Task: estimate the transition-state theory on RPBE with r2SCAN+rVV10's prefactor result for a single W adatom on Cu(100) with 0.25 ML Al substituted into the top layer (remark: not checked against measurements; the adatom is metastable, as it's lower once it enters or rearranges the surface; probably depends on the cell's size; functionals disagree on its spin; the added element's arrangement is assumed; the prefactor is assumed, and may be tenfold off).
Answer: rate constant k_ex(25 °C) per path for exchange with a surface atom 1.4e+07 s⁻¹, rate constant k_ex(100 °C) per path for exchange with a surface atom 1.6e+08 s⁻¹, rate constant k_ex(250 °C) per path for exchange with a surface atom 2.6e+09 s⁻¹ and rate constant k_ex(400 °C) per path for exchange with a surface atom 1.2e+10 s⁻¹